## Dy3AlC (#221)
r2SCAN meta-GGA results
interband ε2 (0.5 eV): 28
interband ε2 (0.75 eV): 21
interband ε2 (1 eV): 17
interband ε2 (1.25 eV): 16
interband ε2 (1.5 eV): 14
interband ε2 (2 eV): 17

## CaAl11 (#141)
r2SCAN meta-GGA results
interband ε2 (3 eV): 9.0
interband ε2 (5 eV): 2.5

## CrCo5Al4 (#123)
r2SCAN meta-GGA results
interband ε2 (3 eV): 18
interband ε2 (5 eV): 8.9

## Ca2Mg3Ga4 (#64)
r2SCAN meta-GGA results
interband ε2 (3 eV): 11
interband ε2 (5 eV): 3.9

## SrZnAl2 (#63)
r2SCAN meta-GGA results
interband ε2 (0.5 eV): 31
interband ε2 (0.75 eV): 27
interband ε2 (1 eV): 25
interband ε2 (1.25 eV): 24
interband ε2 (1.5 eV): 24
interband ε2 (2 eV): 25

## CaAgSn2 (#139)
r2SCAN meta-GGA results
interband ε2 (3 eV): 7.7
interband ε2 (5 eV): 4.1

## La2Ir3AuSi4 (#115)
r2SCAN meta-GGA results
interband ε2 (3 eV): 10
interband ε2 (5 eV): 9.7

## PtGeTe (Pmn21)
r2SCAN meta-GGA results
interband ε2 (0.5 eV): 1.2
interband ε2 (0.75 eV): 3.7
interband ε2 (1 eV): 6.8
interband ε2 (1.25 eV): 11
interband ε2 (1.5 eV): 19
interband ε2 (2 eV): 26

## NiCu2Al6 (#71)
r2SCAN meta-GGA results
interband ε2 (3 eV): 28
interband ε2 (5 eV): 5.5

## ZrWGe (#62)
r2SCAN meta-GGA results
interband ε2 (3 eV): 16
interband ε2 (5 eV): 11

## Ba3Au2In4 (#12)
r2SCAN meta-GGA results
interband ε2 (3 eV): 12
interband ε2 (5 eV): 5.1

## CaPd2Zn2 (#139)
r2SCAN meta-GGA results
interband ε2 (3 eV): 5.8
interband ε2 (5 eV): 4.3

## Ru2In2Ga (P4/mbm)
r2SCAN meta-GGA results
interband ε2 (3 eV): 9.3
interband ε2 (5 eV): 13

## Mg4Ag (I4/m)
r2SCAN meta-GGA results
interband ε2 (0.5 eV): 51
interband ε2 (0.75 eV): 33
interband ε2 (1 eV): 64
interband ε2 (1.25 eV): 64
interband ε2 (1.5 eV): 47
interband ε2 (2 eV): 16

## TbNiZn (#189)
r2SCAN meta-GGA results
interband ε2 (3 eV): 12
interband ε2 (5 eV): 5.7

## Sc4Pd5Al (#123)
r2SCAN meta-GGA results
interband ε2 (0.5 eV): 65
interband ε2 (0.75 eV): 23
interband ε2 (1 eV): 15
interband ε2 (1.25 eV): 11
interband ε2 (1.5 eV): 9.5
interband ε2 (2 eV): 6.8

## Hf4SnC2Bi (#187)
r2SCAN meta-GGA results
interband ε2 (3 eV): 12
interband ε2 (5 eV): 12

## MgZrIr (#62)
r2SCAN meta-GGA results
interband ε2 (3 eV): 14
interband ε2 (5 eV): 12

## Nb2Ru5SnB2 (#127)
r2SCAN meta-GGA results
interband ε2 (0.5 eV): 34
interband ε2 (0.75 eV): 7.2
interband ε2 (1 eV): 12
interband ε2 (1.25 eV): 22
interband ε2 (1.5 eV): 27
interband ε2 (2 eV): 29

## Sc4GaSiC2 (#187)
r2SCAN meta-GGA results
interband ε2 (3 eV): 7.2
interband ε2 (5 eV): 8.3

## La2YGaC (P4/mmm)
r2SCAN meta-GGA results
interband ε2 (0.5 eV): 29
interband ε2 (0.75 eV): 23
interband ε2 (1 eV): 22
interband ε2 (1.25 eV): 25
interband ε2 (1.5 eV): 24
interband ε2 (2 eV): 17

## Ca2Zn3 (Cmcm)
r2SCAN meta-GGA results
interband ε2 (3 eV): 3.5
interband ε2 (5 eV): 4.4

## VCr2PtN (#123)
r2SCAN meta-GGA results
interband ε2 (3 eV): 16
interband ε2 (5 eV): 8.7

## AlB2-type HfB2 (P6/mmm)
r2SCAN meta-GGA results
interband ε2 (3 eV): 15
interband ε2 (5 eV): 8.1